Calculations on the band of the Si-O stretch of OH bonded to La and Si (mixed with the Si-O stretch of OH bonded to Si; one mode per cell) at the reacting site before the step La-O-H* + HfCl4 → La-O-HfCl3* + HCl (earlier: LaCp3 binds at O-H and loses Cp as CpH, then H2O replaces the grafted group's Cp with OH, releasing CpH (twice)) on SiO₂(101) (α-cristobalite, 4.9 single silanols/nm²) (1.6 nm² surface cell) with DFT (PBEsol) (remark: not checked against measurements; other bonds also changed, which the equation doesn't show; rough, from few k-points) yield an IIR per cell (in-plane, x + y) of 150 km/mol.